Computed values

With DFT-HSE06, we obtain for a Ti interstitial in wurtzite gallium nitride (P6_3mc) (charge +1, spin 3/2, about C3v symmetry, nucleus: Ga with 4 N at 1.92 to 1.95 Å, 4.08 Å from the atom with the most spin, mean of 3 alike) (remark: the ground state is unsure; the isotropic part lacks core polarization) a smallest-magnitude principal value of the ⁶⁹Ga hyperfine tensor of -7.55 MHz, an intermediate-magnitude principal value of the ⁶⁹Ga hyperfine tensor of -8.06 MHz and a principal value of A(⁶⁹Ga) with the greatest magnitude of -9.58 MHz. With DFT-HSE06, we obtain for a vacancy–F defect pair (V_Ga–F_O) in beta-gallium oxide (C2/m) (charge 0, spin 1, on the Ga site with 4 O at a mean 1.84 Å and the O site with 3 Ga at a mean 1.91 Å, about C1 symmetry, nucleus: Ga with 4 O at 1.83 to 1.86 Å, 6.23 Å from the atom with the most spin) (remark: the isotropic part lacks core polarization) a smallest-magnitude principal value of the ⁶⁹Ga hyperfine tensor of -25.3 MHz, an intermediate-magnitude principal value of the ⁶⁹Ga hyperfine tensor of -26.9 MHz and a principal value of A(⁶⁹Ga) with the greatest magnitude of -27.3 MHz.